{"compound": "Ca2GaIr2Si", "space_group": "#99", "method": "r²SCAN", "unit-cell parameter a [Å]": 4.199, "unit-cell edge length c [Å]": 6.932}
{"compound": "Sr2ZnAl3", "space_group": "Cm", "system": "La substituting for Sr (site 2 of 2), 1 in 8", "method": "r²SCAN", "unit-cell parameter a [Å]": 11.09, "lattice parameter b [Å]": 4.716, "unit-cell edge length c [Å]": 7.863, "mean dopant–neighbour distance over the 16 closest atoms [Å]": 3.521, "volumetric strain based on volume per atom [%]": -0.901}
{"compound": "ordered Mg0.25Cd0.5Hg0.25Se", "space_group": "#121", "method": "r²SCAN", "unit-cell parameter a [Å]": 6.089, "unit-cell edge length c [Å]": 12.23}
{"compound": "N9W8Zn", "space_group": "#160", "system": "dopants on mutually distant sites", "method": "r²SCAN", "unit-cell parameter a [Å]": 8.556, "unit-cell edge length c [Å]": 17.28, "shortest Zn–Zn distance [Å]": 4.940}
{"compound": "LaNa2SbTe4", "space_group": "#10", "system": "sulfur incorporated on the tellurium sublattice (next to 1 La, 3 Na and 2 Sb), on 1 of 16 sublattice sites", "method": "r²SCAN", "unit-cell parameter a [Å]": 7.830, "lattice parameter b [Å]": 4.507, "unit-cell edge length c [Å]": 7.875, "mean dopant–neighbour distance over the 6 closest atoms [Å]": 2.999, "volumetric strain based on volume per atom [%]": -1.533}
{"compound": "BaScCuSe3", "space_group": "P21/m", "system": "Sb substituting for Se (next to 1 Cu and 2 Sc), 1 in 12", "method": "r²SCAN", "unit-cell parameter a [Å]": 8.622, "lattice parameter b [Å]": 4.047, "unit-cell edge length c [Å]": 9.276, "mean dopant–neighbour distance over the 3 closest atoms [Å]": 2.762, "volumetric strain based on volume per atom [%]": 2.023}
{"compound": "ordered Mg0.2Zn0.8O", "space_group": "#71", "method": "r²SCAN", "unit-cell parameter a [Å]": 3.012, "lattice parameter b [Å]": 4.254, "unit-cell edge length c [Å]": 15.04}
{"compound": "CaCu2Zr", "space_group": "#123", "system": "titanium incorporated on the zirconium sublattice, on 1 of 8 sublattice sites", "method": "r²SCAN", "unit-cell parameter a [Å]": 3.346, "unit-cell edge length c [Å]": 6.908, "mean dopant–neighbour distance over the 8 closest atoms [Å]": 2.652, "volumetric strain based on volume per atom [%]": -1.434}